Computed values

DFT (PBE) predicts that Si substituting for Al (next to 8 Al and 4 Mo) in NbMoAl6 [P4/mmm] (1 in 24) has a DOS near EF (about ±0.4 eV) of 0.360 states/eV per atom. r²SCAN+SOC predicts that a Pb_Mg center in Mg₃Sc [#221] (1 out of 24) has a DOS near EF (about ±0.4 eV) of 0.747 states/eV per atom. DFT (PBE) gives a neutral V_Pd center (12-fold site) in Pd₅CdSe [#123] (simulation box of 28 atoms) a DOS near EF (about ±0.4 eV) of 0.409 states/eV per atom. DFT (PBE) predicts that Pt substituting for Ti in CuTi2S4 [I41/amd] (1 in 8) has a DOS near EF (about ±0.4 eV) of 0.451 states/eV per atom. DFT (PBE) predicts that ordered Sr₀.₆₂₅Ca₀.₃₇₅ [#139] has a DOS near EF (about ±0.4 eV) of 1.276 states/eV per atom. DFT (PBE) predicts that W3Fe3Ge2 [Pmmm] has a DOS near EF (about ±0.4 eV) of 0.804 states/eV per atom, a near-EF spin polarization of -29.36 % and a largest on-site spin moment of 2.247 μB. DFT (PBEsol) predicts that a Ga_Mo center in TaMoS₂Te₂ [#187] (1 out of 4) has a DOS near EF (about ±0.4 eV) of 0.708 states/eV per atom. DFT (PBEsol) predicts that the (112̄0) facet of nickeline (NiAs) [#194] (3.6 Å slab) has a DOS near EF (about ±0.4 eV) of 0.516 states/eV per atom. DFT (PBEsol) predicts that a neutral Nᵢ center in β-MoB₂ [#166] (simulation box of 24 atoms) has a DOS near EF (about ±0.4 eV) of 0.220 states/eV per atom. DFT (PBE) gives K₄P₃ [#63] a DOS near EF (about ±0.4 eV) of 0.264 states/eV per atom. r2SCAN meta-GGA gives δ′-Ti₂N a DOS near EF (about ±0.4 eV) of 0.452 states/eV per atom. DFT (PBEsol) predicts that a Hf_Zr center in Zr₄H₇O [#215] (1 out of 8) (remark: doubtful) has a DOS near EF (about ±0.4 eV) of 0.282 states/eV per atom. vdW-DF gives CoWP [Pnma] a DOS near EF (about ±0.4 eV) of 0.663 states/eV per atom. vdW-DF-C09 gives Pd₅PtGa₂ [#139] (remark: doubtful) a DOS near EF (about ±0.4 eV) of 0.737 states/eV per atom. RPBE predicts that a neutral Hf-on-Ti antisite in Hf2ZrTi2N5 [C2/m] (30-atom cell) has a DOS near EF (about ±0.4 eV) of 0.371 states/eV per atom. rSCAN predicts that a neutral H interstitial in AlB2-type TiB2 [P6/mmm] (24-atom cell) has a DOS near EF (about ±0.4 eV) of 0.163 states/eV per atom.